crystal; space group; functional; remark; result; expt.
Hf3Si on amorphous ZrO2; -; r2SCAN with HSE06 band edges; "a learned potential made the glass; doubtful"; Schottky barrier Φp 4.21 eV; -
RuAl(110)/MgO(001) interface; -; r2SCAN+rVV10 with HSE06 band edges; -; Schottky barrier Φn 3.31 eV; -
P63mc CdS(10-10) on Pmn21 AgCd2GaS4(010); -; r2SCAN+rVV10 with HSE06 band edges; -; "valence band step from AgCd2GaS4 to CdS -0.260 eV; conduction band step from AgCd2GaS4 to CdS -0.295 eV"; -
Li4Hg3Sb; I4/mmm; r2SCAN+rVV10; -; B0 34 GPa; -
Cu/V interface; -; r²SCAN; -; "specific interface energy σ_int 0.600 J/m2; ideal work of adhesion 3.61 J/m2"; -
Pnma SrZnO2(001) on I-42d CuInSe2(101); -; r2SCAN+rVV10; -; "interface separation energy 0.954 J/m2; minimum distance across the interface d_min 2.10 Å; interface dipole Δ -0.813 eV"; -
zinc blende ZnSe; -; HSE; -; calculated Eg 2.42 eV; band gap = 2.8 eV (bulk)
Hf5Ge3/Si(110); -; r2SCAN with HSE06 band edges; -; "Schottky barrier Φn 0.647 eV; Schottky barrier Φp 0.472 eV"; -
monolayer HfS2 on AuIn2(111); -; r2SCAN+rVV10; -; "Wad (unrelaxed) 0.527 J/m2; interfacial spacing 2.61 Å; WF of the contact 4.20 eV; vacuum-level shift ΔE_vac upon sheet adsorption 0.886 eV"; -
R-3m Sb2Te2Se(0001) on P63/mmc WSe2(0001); -; r2SCAN+rVV10; -; "interface separation energy 0.269 J/m2; minimum distance across the interface d_min 3.67 Å; interface dipole Δ 0.0528 eV"; -
cubic Ta(111)/hexagonal MoTe2(0001); -; r2SCAN+rVV10; -; "minimum distance across the interface d_min 2.74 Å; interface dipole Δ -0.280 eV"; -
tetragonal Ba2Nb5O9(001) contact to orthorhombic Zn2SnO4(010) [spinel (110)]; -; r2SCAN+rVV10 with HSE06 band edges; this method failed a lab check: a barrier's change between two metals on one substrate; "Schottky barrier Φn 0.119 eV; Schottky barrier Φp 2.70 eV"; -
monolayer ZrS2 on Pd(100); -; r2SCAN+rVV10 with HSE06 band edges; this method failed a lab check: a barrier's change between two contacts, against spectra; "Schottky barrier Φn 0.629 eV; Schottky barrier Φp 1.36 eV"; -
orthorhombic Si2N2O(110)/rhombohedral Al2O3(01-12); -; r2SCAN+rVV10; -; "interface separation energy 3.25 J/m2; minimum distance across the interface d_min 1.68 Å; interface dipole Δ 0.815 eV"; -
interface of LaScO3 with BaZrO3 on a (001) LaSc0.75Lu0.25O3 substrate; -; a dielectric-dependent hybrid + spin-orbit coupling; -; "valence band step from BaZrO3 to LaScO3 0.390 eV; calculated band gap Eg of LaScO3 6.13 eV; calculated band gap Eg of BaZrO3 5.31 eV"; -
tetragonal ZrAl3(001)/cubic SrTiO3(100); -; r2SCAN+rVV10; -; "minimum distance across the interface d_min 1.93 Å; interface dipole Δ 0.174 eV"; -
hexagonal WC(10-10) contact to orthorhombic LaYO3(001), coincidence cell 3; -; r2SCAN+rVV10 with HSE06 band edges; this method failed a lab check: a barrier's change between two metals on one substrate; "Schottky barrier Φn 3.20 eV; Schottky barrier Φp 3.16 eV"; -
cubic LaH2(111)/cubic SrF2(111); -; r2SCAN+rVV10; -; "minimum distance across the interface d_min 2.52 Å; interface dipole Δ 0.742 eV"; -
Ca2SF2; P-3m1; r2SCAN+rVV10; -; net magnetic moment μ 0.00 Bohr magnetons per atom; -
rhombohedral TlBiTe2(0001)/InSe(0001) [P-6m2] heterojunction; -; r2SCAN+rVV10 with HSE06 band edges; -; "valence band step from InSe to TlBiTe2 1.27 eV; conduction band step from InSe to TlBiTe2 0.364 eV"; -
tetragonal CoF2(100)/cubic GaAs(110) heterojunction; -; r2SCAN+rVV10 with HSE06 band edges; -; "valence band step from GaAs to CoF2 -2.74 eV; conduction band step from GaAs to CoF2 0.920 eV"; -
rhombohedral As(0001) contact to cubic KF(100), coincidence cell 2; -; r2SCAN+rVV10 with HSE06 band edges; this method failed a lab check: a barrier's change between two metals on one substrate; "Schottky barrier Φn 5.12 eV; Schottky barrier Φp 3.28 eV"; -
cubic CdS(100)/cubic Si(100) heterojunction; -; r2SCAN+rVV10 with HSE06 band edges; -; "valence band step from Si to CdS -1.27 eV; conduction band step from Si to CdS -0.279 eV"; the interface of Si with CdS: valence band offset = 1.55 eV (Si's edge is the higher, Si overlayer on f substrate, photoemission), conduction band offset = 0.24 eV (Si's edge is the higher, amorphous Si on cleaved CdS, staggered gaps, photoemission)
Cu(001)/bixbyite-type In2O3(110) interface; -; r2SCAN+rVV10; this method failed a lab check: a work of adhesion's change between two substrates; "work of interfacial separation per unit area 1.67 J/m2; work of adhesion Wad (at most 2γ_metal) 1.67 J/m2; wetting angle θ 100 degrees"; -
interface of In0.375Ga0.625As0.1875Sb0.8125 with In0.375Al0.625As0.25Sb0.75 on a (001) In0.25Al0.75Sb substrate; -; HSE06 + spin-orbit coupling; -; "conduction band step from In0.375Ga0.625As0.1875Sb0.8125 to In0.375Al0.625As0.25Sb0.75 0.619 eV; valence band step from In0.375Al0.625As0.25Sb0.75 to In0.375Ga0.625As0.1875Sb0.8125 0.281 eV; calculated band gap Eg of In0.375Ga0.625As0.1875Sb0.8125 0.125 eV; calculated band gap Eg of In0.375Al0.625As0.25Sb0.75 1.03 eV"; -
tetragonal AcOCl(001)/tetragonal AgLaOS(001); -; r2SCAN+rVV10; -; "interface separation energy 0.550 J/m2; minimum distance across the interface d_min 2.84 Å; interface dipole Δ -0.279 eV"; -
cubic Na(110)/hexagonal Ta2AlC(0001), coincidence cell 2; -; r2SCAN+rVV10; -; "interface separation energy 1.52 J/m2; minimum distance across the interface d_min 3.04 Å; CPD -2.27 eV"; -
hexagonal Zr2N2S(0001)/tetragonal YVO4(100); -; r2SCAN+rVV10; -; "interface separation energy 1.02 J/m2; minimum distance across the interface d_min 2.15 Å; interface dipole Δ 0.201 eV"; -
Yb/InAlAs2(001); -; r2SCAN with HSE06 band edges; "this method failed a lab check: a barrier's change between two contacts on one III–V crystal; this method failed a lab check: a barrier's change between two nitrides or other such compounds on Si or Ge"; "Schottky barrier Φn 0.256 eV; Schottky barrier Φp 1.10 eV"; -
tetragonal Ca4As2O(001)/trigonal SiO2(10-11), coincidence cell 2; -; r2SCAN+rVV10; -; minimum distance across the interface d_min 2.21 Å; -
cubic CdTe(110)/orthorhombic Sb2S3(100); -; r2SCAN+rVV10; -; "interface separation energy 0.187 J/m2; minimum distance across the interface d_min 2.80 Å; interface dipole Δ 0.191 eV"; -
hexagonal Zr(10-10)/tetragonal ZrH2(112), coincidence cell 3; -; r2SCAN+rVV10; -; "interface separation energy 3.67 J/m2; minimum distance across the interface d_min 2.14 Å; CPD 0.662 eV"; -